With r²SCAN, we obtain for intermetallic Rh4Zn3Ga [P4/mmm] a product of resistivity and electron mean free path along the least favourable axis of 9.63 ×10⁻¹⁶ Ω m².
With r²SCAN, we obtain for intermetallic Sc2Ag2Al [Cmmm] a product of resistivity and electron mean free path along the least favourable axis of 21.5 ×10⁻¹⁶ Ω m² and a transport spin polarization of -2 %.
Calculations on intermetallic Ni9InGa2 [P4/mmm] with r²SCAN yield a product of resistivity and electron mean free path along the least favourable axis of 16.4 ×10⁻¹⁶ Ω m² and a transport spin polarization of 14 %.
Calculations on CuS2F [C222_1] with r2SCAN+rVV10 yield a product of resistivity and electron mean free path along the least favourable axis of 82.9 ×10⁻¹⁶ Ω m².
With r²SCAN, we obtain for intermetallic Nb2AuSn [I4/mmm] a product of resistivity and electron mean free path along the least favourable axis of 29.0 ×10⁻¹⁶ Ω m².
Calculations on intermetallic NiIr2Zn4 [I4/mmm] with r²SCAN yield a product of resistivity and electron mean free path along the least favourable axis of 30.3 ×10⁻¹⁶ Ω m².
With r2SCAN+rVV10, we obtain for hafnium telluride (Hf5Te8) [C2/m] a product of resistivity and electron mean free path along the least favourable axis of 102 ×10⁻¹⁶ Ω m².
With r²SCAN, we obtain for La4Cu3O4S4 [I-42m] a product of resistivity and electron mean free path along the least favourable axis of 123 ×10⁻¹⁶ Ω m².
Calculations on Co5RhGa6 [Cmmm] with r²SCAN yield a product of resistivity and electron mean free path along the least favourable axis of 29.0 ×10⁻¹⁶ Ω m² and a transport spin polarization of 10 %.
With r²SCAN, we obtain for intermetallic Sc4Co2CuZn [R-3m] a product of resistivity and electron mean free path along the least favourable axis of 13.7 ×10⁻¹⁶ Ω m² and a transport spin polarization of 55 %.
With r²SCAN, we obtain for nickel platinum germanide (Ni3PtGe4) [Pm] a product of resistivity and electron mean free path along the least favourable axis of 19.6 ×10⁻¹⁶ Ω m².
With r²SCAN, we obtain for ScHf [P-6m2] a product of resistivity and electron mean free path along the least favourable axis of 13.9 ×10⁻¹⁶ Ω m² and a transport spin polarization of -17 %.